Computed values

When BaCaZnTe3 (space group Cmcm) is calculated with r2SCAN, the a is 4.523 Å, the length of lattice vector b is 15.07 Å and the unit-cell parameter c is 11.86 Å.
We ran HSE06 on BaSrSi (space group Pnma) and found that its a is 8.591 Å, its length of lattice vector b is 5.251 Å, its unit-cell parameter c is 9.622 Å, its ρ_calc is 3.872 g/cc, its average nearest-neighbor distance is 3.288 Å and its shortest interatomic distance is 3.240 Å.